Compound	Symmetry	Method	Result
C8H15B9O2Ru	P21	r2SCAN+rVV10	per-atom electron population of the occupied Ru(4d) states 6.9; DOS-weighted average of E − E_VBM over occupied Ru 4d states -2.51 eV; per-atom electron population of the occupied H(1s) states 0.8; DOS-weighted average of E − E_VBM over occupied H 1s states -3.85 eV; per-atom electron population of the occupied B(2p) states 2.3; DOS-weighted average of E − E_VBM over occupied B 2p states -3.25 eV
C16H19N2Sb	#2	r2SCAN+rVV10	per-atom electron population of the occupied N(2p) states 4.1; DOS-weighted average of E − E_VBM over occupied N 2p states -4.37 eV; per-atom electron population of the occupied H(1s) states 0.6; DOS-weighted average of E − E_VBM over occupied H 1s states -5.68 eV; per-atom electron population of the occupied C(2p) states 2.9; DOS-weighted average of E − E_VBM over occupied C 2p states -5.12 eV
Au4GaBi2Sb	#10	r²SCAN	per-atom electron population of the occupied Sb(5p) states 3.4; band center ε_5p − EF of occupied Sb states -3.65 eV
YAgTe2	#113	r2SCAN+rVV10	per-atom electron population of the occupied Ag(4d) states 9.9; DOS-weighted average of E − E_VBM over occupied Ag 4d states -4.10 eV; per-atom electron population of the occupied Y(4d) states 1.9; per-atom electron population of the occupied Te(5s) states 1.7; DOS-weighted average of E − E_VBM over occupied Te 5s states -11.06 eV; per-atom electron population of the occupied Te(5p) states 4.7
In4AtBr3	Cmmm	r2SCAN+rVV10	per-atom electron population of the occupied In(5s) states 1.9; DOS-weighted average of E − E_VBM over occupied In 5s states -3.50 eV; per-atom electron population of the occupied In(5p) states 0.9; per-atom electron population of the occupied At(6p) states 5.1; DOS-weighted average of E − E_VBM over occupied At 6p states -2.87 eV; per-atom electron population of the occupied Br(4p) states 5.3
La4Y4Sc	#139	r²SCAN	per-atom electron population of the occupied Sc(3d) states 1.6; band center ε_3d − EF of occupied Sc states -0.80 eV
Ag7InF12	R-3	r²SCAN	per-atom electron population of the occupied F(2p) states 5.6; band center ε_2p − EF of occupied F states -3.88 eV
LaAu4As	#216	r²SCAN	per-atom electron population of the occupied As(4s) states 1.8; band center ε_4s − EF of occupied As states -10.35 eV; per-atom electron population of the occupied As(4p) states 3.8; band center ε_4p − EF of occupied As states -2.40 eV
Gd3InS6	Pnnm	r²SCAN	per-atom electron population of the occupied S(3p) states 4.7; DOS-weighted average of E − E_VBM over occupied S 3p states -2.18 eV
Fe2TaGe	#225	r²SCAN	per-atom electron population of the occupied Fe(3d) states 7.0; band center ε_3d − EF of occupied Fe states -2.22 eV; per-atom electron population of the occupied Ta(5d) states 4.1; band center ε_5d − EF of occupied Ta states -3.34 eV; per-atom electron population of the occupied Ge(4s) states 1.3; band center ε_4s − EF of occupied Ge states -10.51 eV
C14H13AuClN3	#2	r2SCAN+rVV10	per-atom electron population of the occupied C(2p) states 2.8; DOS-weighted average of E − E_VBM over occupied C 2p states -4.79 eV; per-atom electron population of the occupied Cl(3p) states 5.6; DOS-weighted average of E − E_VBM over occupied Cl 3p states -1.57 eV
HfRh4Zn2In	P4/mmm	r²SCAN	per-atom electron population of the occupied In(5s) states 1.1; band center ε_5s − EF of occupied In states -6.70 eV; per-atom electron population of the occupied In(5p) states 2.4; band center ε_5p − EF of occupied In states -3.73 eV
Ni3OF5	#4	r2SCAN+U	per-atom electron population of the occupied Ni(3d) states 8.1; DOS-weighted average of E − E_VBM over occupied Ni 3d states -2.47 eV; per-atom electron population of the occupied O(2p) states 4.8; DOS-weighted average of E − E_VBM over occupied O 2p states -3.02 eV; per-atom electron population of the occupied F(2p) states 5.7; DOS-weighted average of E − E_VBM over occupied F 2p states -3.84 eV
Sr3Ce2UAs6	#12	r2SCAN+rVV10	per-atom electron population of the occupied As(4s) states 1.6; band center ε_4s − EF of occupied As states -9.71 eV; per-atom electron population of the occupied As(4p) states 4.1; band center ε_4p − EF of occupied As states -1.67 eV
La6Mg5Zn	Cmmm	r²SCAN	per-atom electron population of the occupied La(5d) states 2.7; band center ε_5d − EF of occupied La states -1.14 eV; per-atom electron population of the occupied La(4f) states 0.1; band center ε_4f − EF of occupied La states -0.66 eV; per-atom electron population of the occupied Zn(3d) states 10; band center ε_3d − EF of occupied Zn states -7.00 eV
BaLa5Zn4	#123	r²SCAN	per-atom electron population of the occupied Ba(5p) states 6.0; band center ε_5p − EF of occupied Ba states -14.39 eV; per-atom electron population of the occupied La(5d) states 2.6; band center ε_5d − EF of occupied La states -1.38 eV; per-atom electron population of the occupied La(4f) states 0.1; band center ε_4f − EF of occupied La states -0.88 eV
Y5CoGa2	#55	r²SCAN	per-atom electron population of the occupied Y(4d) states 2.0; band center ε_4d − EF of occupied Y states -1.46 eV; per-atom electron population of the occupied Co(3d) states 7.8; band center ε_3d − EF of occupied Co states -1.89 eV; per-atom electron population of the occupied Ga(4s) states 1.2; band center ε_4s − EF of occupied Ga states -6.12 eV
Cs7NbIn3As5	#2	r2SCAN+rVV10	per-atom electron population of the occupied Cs(5p) states 5.9; DOS-weighted average of E − E_VBM over occupied Cs 5p states -9.71 eV; per-atom electron population of the occupied Nb(4d) states 4.2; per-atom electron population of the occupied In(5s) states 1.5; DOS-weighted average of E − E_VBM over occupied In 5s states -4.03 eV; per-atom electron population of the occupied In(5p) states 1.9
K2In3Cl8	#12	r2SCAN+rVV10	per-atom electron population of the occupied K(3p) states 6.0; band center ε_3p − EF of occupied K states -14.04 eV; per-atom electron population of the occupied In(5s) states 1.2; band center ε_5s − EF of occupied In states -5.17 eV; per-atom electron population of the occupied In(5p) states 1.2; per-atom electron population of the occupied Cl(3p) states 5.5
In2WO6	#19	r²SCAN	per-atom electron population of the occupied In(5s) states 0.5; DOS-weighted average of E − E_VBM over occupied In 5s states -4.81 eV; per-atom electron population of the occupied In(5p) states 0.6; DOS-weighted average of E − E_VBM over occupied In 5p states -3.27 eV; per-atom electron population of the occupied W(5d) states 3.0; DOS-weighted average of E − E_VBM over occupied W 5d states -4.07 eV
Ba3Rh4In2	#12	r²SCAN	per-atom electron population of the occupied In(5p) states 2.2; band center ε_5p − EF of occupied In states -2.43 eV
C26H34Cl4NOPPd	P1	r2SCAN+rVV10	per-atom electron population of the occupied N(2p) states 3.7; DOS-weighted average of E − E_VBM over occupied N 2p states -4.70 eV; per-atom electron population of the occupied H(1s) states 0.7; DOS-weighted average of E − E_VBM over occupied H 1s states -5.00 eV; per-atom electron population of the occupied Pd(4d) states 8.8; DOS-weighted average of E − E_VBM over occupied Pd 4d states -1.88 eV
Sc5Rh4Ag	#123	r²SCAN	per-atom electron population of the occupied Sc(3d) states 1.8; band center ε_3d − EF of occupied Sc states -2.49 eV; per-atom electron population of the occupied Rh(4d) states 8.4; band center ε_4d − EF of occupied Rh states -2.90 eV; per-atom electron population of the occupied Ag(4d) states 9.8; band center ε_4d − EF of occupied Ag states -5.42 eV
CaLaPt2	#225	r²SCAN	per-atom electron population of the occupied La(5d) states 2.3; band center ε_5d − EF of occupied La states -3.11 eV; per-atom electron population of the occupied La(4f) states 0.2; band center ε_4f − EF of occupied La states -2.69 eV; per-atom electron population of the occupied Pt(5d) states 9.2; band center ε_5d − EF of occupied Pt states -3.11 eV